Simulation summary

PBEsol run on rock-salt ScSe, C substituting for Se, 1 in 16 finished: density of states within about 0.4 eV of the Fermi level = 0.575 states/eV per atom
AM05 run on (010) Ca2AgCu2 surface (space group C2/c, No. 15), 11.1 Å film finished: work function = 2.40 eV
PBEsol run on (10-10) MgZnSSe surface (space group P63mc, No. 186), 10.4 Å film finished: surface energy = 0.57 J/m2
r2SCAN run on Sr2Pt4Si3 (space group C2, No. 5), neutral Si on the Pt site (3-fold site), 36-atom cell finished: mean outward shift of the defect site's first shell of neighbours = -0.005 Å, largest shift of a host atom = 0.050 Å
HISS run on Mg2Cd3S4Te (space group R3m) finished: mean electron mass = 0.22 m_e
BLYP run on TiMo7N8 (space group P-6m2, No. 187), Sb substituting for Mo (site 3 of 4), 4.76% Sb finished: density of states within about 0.4 eV of the Fermi level = 0.410 states/eV per atom
WC run on (010) Pt5AgZn6 surface (space group Cmmm, No. 65), 12.0 Å film (remark: doubtful: it includes the strain energy of another functional's geometry) finished: surface energy = 2.03 J/m2
optB86b-vdW run on NiAl5 (space group I4/mcm, No. 140), Si substituting for Al (10-fold site), 1 in 40 (remark: doubtful: it includes the strain energy of another functional's geometry) finished: substitution energy = 0.42 eV
HSE06 run on Mg6W3O14N (space group Cm, No. 8), middle pair (remark: doubtful: two programs disagree under PBEsol) finished: interaction energy of the pair (negative for attraction) = -1.137 eV
PBEsol run on SnGeO4 (space group Cmmm), Ga substituting for Ge, 1 in 8 finished: substitution energy = 1.17 eV
PBEsol run on Cs2HfCl4Br2 (space group C2/m, No. 12) (remark: without LO-TO splitting) finished: top optical phonon = 304 cm-1
HSE06 run on MnRh5In4 (space group P4/mmm, No. 123) finished: net moment = 0.49 μB/atom
PBEsol run on Rh2Al5 (space group P63/mmc, No. 194), Mg substituting for Al (next to 8 Al and 4 Rh), 1 in 20 finished: density of states within about 0.4 eV of the Fermi level = 0.250 states/eV per atom
r2SCAN run on CoPSe (space group P21/c) finished: theoretical smallest direct gap = 0.844 eV
vdW-DF-C09 run on Pd2TlSe3 (space group P-3m1, No. 164), Co substituting for Pd (6-fold site), 1 in 12 (remark: doubtful: it includes the strain energy of another functional's geometry) finished: substitution energy = 0.08 eV
r2SCAN run on (100) Cu5Ge surface (space group Cmmm, No. 65), 7.3 Å film finished: surface energy = 1.47 J/m2